TM gives NaYPo2 (R-3m) an electron band mass of 0.43 m0.
r2SCAN+D3(BJ)-ATM gives Na₂H₁₁PO₈ (Pmn2₁, #31) (+3% [100] uniaxial strain, lateral dimensions fixed) a calculated band-gap energy of 5.84 eV.
rev-vdW-DF2 predicts that C40 WAl₂ has a density of states N(E) averaged over approximately EF ± 0.2 eV of 0.745 states/eV per atom.
DFT-r2SCAN predicts that Cr₂Ni₂AgAu₃ intermetallic (Fmmm, #69) has a magnetic moment of 1.06 Bohr magnetons per atom.
DFT-HSE06 predicts that NbMn₃Te₄ (niobium manganese telluride) (P4̄3m, #215) has a density of states N(E) averaged over approximately EF ± 0.2 eV of 0.329 states/eV per atom, a spin polarisation near the Fermi level of -100 % and a maximum site-projected spin moment of 4.254 Bohr magnetons.
PET-OMAD-S (machine-learned potential) predicts that Pt₇Ge (platinum germanide) (Fm3̄m, #225) has a V/N of 15.0 Å³ per atom.
PBEsol+SOC predicts that AuSbAs (P213) (at 2 GPa) has a calculated band-gap energy of 0.00 eV.
DFT-PBEsol predicts that CuScO₂ (copper scandium oxide) (Fdd2, #43) has a formation energy of -2.17 eV atom⁻¹.